{"formula": "hydroxylated (101) face of α-cristobalite (SiO₂) bearing 4.9 Q³ silanols per nm²", "case": "etch step (*O)3SnF + H2O(g) → (*O)2SnF(OH)···*OH (H2O adding across the Sn-O back bond; Sn in place of the reacting Si atom), lateral cell size: 1.63 nm²", "xc": "transition-state theory on RPBE//r2SCAN+rVV10", "remark": "r2SCAN+rVV10 missed its lab check on barriers", "log10 of the elementary-step rate per free surface site in s⁻¹ from the gas at p = 1 Torr and T = 250 °C": -0.5, "log10 of the elementary-step rate per free surface site in s⁻¹ from the gas at p = 1 Torr and T = 600 °C": 0.5, "log10 of the rate constant in s⁻¹ for reaction from the adsorbed state at 25 °C": 5.0, "log10 of the rate constant in s⁻¹ for reaction from the adsorbed state at 250 °C": 8.4}
{"formula": "bare Si(100), with buckled dimers (p(2×2))", "case": "reaction SiCl4 → SiCl3* + Cl* (dissociative adsorption), computational cell spanning 1.18 nm^2", "xc": "transition-state theory on HSE06-D3(BJ)//r2SCAN+rVV10", "remark": "r2SCAN+rVV10 missed its lab check on barriers", "common logarithm of the reaction rate in s⁻¹ per open site under 1 Torr of reactant gas at 400 °C": 4.2, "log10 of the rate constant (s⁻¹) for reaction from the adsorbed state at 100 °C": 9.3, "log10 of the rate constant (s⁻¹) for reaction from the adsorbed state at 200 °C": 9.9, "log10 of the rate constant (s⁻¹) for reaction from the adsorbed state at 300 °C": 10.3, "log10 of the rate constant (s⁻¹) for reaction from the adsorbed state at 400 °C": 10.6}